Ba3OSb4 [P21/c] by r²SCAN+rVV10 → slope of Eg versus pressure -8.3 meV/GPa, calculated volumetric deformation potential of the energy gap 0.24 eV, calculated direct band gap deformation potential ∂Eg,dir/∂ln V 0.77 eV, bulk modulus 29.4 GPa
AlNbPd [Cmcm] by r²SCAN → orbital-resolved DOS at EF for Nb 4d (eV⁻¹ per Nb atom) 0.88, orbital-resolved DOS at EF for Pd 4d (eV⁻¹ per Pd atom) 0.25, orbital-resolved DOS at EF for Al 3p (eV⁻¹ per Al atom) 0.28
FeNO [I4/mmm] by r²SCAN → average electron effective mass 3.90 m_e
GeInLaSn [Pmmm] by r²SCAN → number of electrons in occupied 4s states per Ge atom 1.5, centre of gravity of the occupied Ge 4s states with respect to the Fermi energy -7.93 eV, number of electrons in occupied 4p states per Ge atom 2.5, centre of gravity of the occupied Ge 4p states with respect to the Fermi energy -2.33 eV